First-principles data

At the r2SCAN molecular dynamics level, the recoil ejection of GeCl from the surface of chlorine-terminated Si0.5Ge0.5 (100) in the 2×1 reconstruction with singly capped dimer atoms (GeCl launched as a whole with 7.903 eV along the outward normal, its Ge having 3 bonds to surface Si and lying 2.09 Å below the outermost atom, 1.22 nm² surface cell, T = 0 K, single trajectory) shows a surface-normal KE of GeCl at 163.48 fs of 0.81 eV and a surface-normal KE of GeCl at 211.18 fs of 0.49 eV.